{"compound": "Mo growth on Mo(321) by thermal ALD, half-cycle A: MoCl5, half-cycle B: B2H6", "system": "doses: 10 Pa for 2 s then 100 Pa for 10 s, with 5 s purges", "method": "a mean-field microkinetic model on RPBE//rev-vdW-DF2 (worse than guessing on published processes)", "remark": "this model missed its lab check; every site acts as a step edge in the model; saturation is unsure, as dense layers rebuild the surface; no growth of Mo, with solid MoCl2 favoured; that may be false, as this functional puts deposition too far uphill", "net Mo GPC at 100 °C [atoms/nm²]": 0.00}